Calculated properties

formula; space group; system; method; remark; result
FeGa4Al; I4/mcm; Ge substituting for Al, 1 in 4; DFT (r2SCAN); doubtful: it includes the strain energy of another functional's geometry; substitutional energy 0.55 eV
intermetallic ThPtIn; #189; neutral Pt-on-Th antisite, cell size N_atoms = 27; mBEEF; -; mean density of states in a window of roughly ±0.4 eV centred on E_F 0.555 states/eV per atom
ordered HgAl2.5In1.5Sb4Te; #6; -; sX-LDA; -; theoretical band-gap energy 0.70 eV
intermetallic Mg3Ag7Ga2; #139; neutral Mg vacancy (12-fold site), supercell size: 24 atoms, reference: pure elements; DFT-PBEsol; -; defect formation enthalpy ΔH_f 1.78 eV
Pu1 Sb1 Te1; #129; (100)-oriented surface, 6.4 Å thick film; DFT-PBEsol; -; E_vac − E_F 4.17 eV
Hf1 S1 Se1; #1; Sb replacing Se (site 1 of 5), 1/10 substitution; r²SCAN+D3(BJ); -; theoretical energy of the lowest unoccupied state relative to the highest occupied state 0.000 eV
intermetallic Sc3Hf2ZrIr6; #65; -; DFT (LDA); doubtful: it includes the strain energy of another functional's geometry; enthalpy of mixing ΔH_mix from the P4/mmm end members ScHfIr2 and ScZrIr2 1.875 meV/atom
intermetallic Ti3FeRh2; #123; (101)-oriented surface, 11.2 Å thick film; hybrid DFT (HSE06); -; theoretical band-gap energy 0.00 eV
RbGeSbBr6; P312; (11-20) surface, 3.6 Å film; DFT (r2SCAN); -; theoretical minimum vertical band gap 2.481 eV
intermetallic Sc3NbPd12; #123; -; DFT-PBEsol; -; mean density of states in a window of roughly ±0.4 eV centred on E_F 0.455 states/eV per atom
intermetallic Pd8Au3; #12; -; DFT (r2SCAN); -; "a 8.901 Å; lattice constant b 3.951 Å; length of lattice vector c 10.12 Å; D_calc 13.95 g/cm3; average nearest-neighbor distance 2.795 Å; β angle of the conventional unit cell 105.1 deg"
francium potassium gold phosphide (FrKAu4P2); #119; -; DD-RSH-CAM; -; "theoretical largest energy gap near the Fermi level 1.844 eV; theoretical energy of the lowest unoccupied state relative to the highest occupied state 1.844 eV"
alpha-SnO; -; Co replacing Sn, 1/16 substitution; PBEsol+DMFT; -; "largest screened d-shell local moment in the paramagnetic phase 2.873 Bohr magnetons; maximum instantaneous local moment of a d shell 2.907 Bohr magnetons"
ordered HgSe0.5Te0.5; #115; Cl replacing Te, dopant: Cl, 12.5%; hybrid DFT (HSE06); -; theoretical energy of the lowest unoccupied state relative to the highest occupied state 0.000 eV
potassium yttrium chloride (K3YCl6); #148; I replacing Cl, 1/18 substitution; M06-2X; -; "theoretical largest energy gap near the Fermi level 7.605 eV; theoretical energy of the lowest unoccupied state relative to the highest occupied state 7.605 eV"
CaF2-type PtAl2; -; Mn replacing Pt, 1/8 substitution; DFT-PBEsol; -; substitutional energy 3.38 eV